CuPt-ordered In2PAs (R3m) was studied in PBEsol, where its heat of formation equals -0.2 eV per atom. tetragonal CdZnBi4S8 (I-4) was studied in PBE+D3(BJ) (remark: doubtful: it includes the strain energy of another functional's geometry), where its heat of formation equals -0.5 eV per atom. Within AM05, tetragonal NbZr2VO8 (I-4) (remark: doubtful: it includes the strain energy of another functional's geometry) is found to have a heat of formation of -3.1 eV per atom. Within r²SCAN+rVV10, a two-dimensional structure of W2Te3S (remark: doubtful: it includes the strain energy of another functional's geometry) is found to have a heat of formation of -0.2 eV per atom. rhombohedral SnTi3Y4O14 (R-3m) was studied in PBEsol, where its heat of formation equals -3.2 eV per atom. Within PBEsol, tetragonal SnTiHfSiO8 (I-4m2) is found to have a heat of formation of -2.7 eV per atom. hexagonal silicon dioxide (P6_422) was studied in PBEsol (remark: doubtful: it includes the strain energy of another functional's geometry), where its heat of formation equals -2.8 eV per atom. Measurements on SiO2 (α-tridymite) find a formation enthalpy of -3.1406 eV/atom (298 K). monoclinic ZnAuHf4 (C2/m) was studied in PBEsol, where its heat of formation equals -0.3 eV per atom.